When Sr₂LaTaSe₆ (R3̄, no. 148) is calculated with optB86b-vdW (remark: doubtful), the mean electron effective mass is 0.42 electron masses.

When In4GaSb5 (Imm2) is calculated with DFT (PBEsol), the bulk modulus is 44 GPa.

When LaSc₂LuO₆ (P3m1, no. 156) is calculated with DFT (PBEsol), the volume is 12.6 Å³ per atom.

We ran PBEsol+DMFT on VFe₂Ni (P4/mmm, no. 123) (pressurized to 2.5 GPa) and found that its largest lasting moment of a d shell in the paramagnet is 0.876 μB, its largest instantaneous moment of a d shell is 1.985 μB and its mass enhancement of the quasiparticles is 2.114.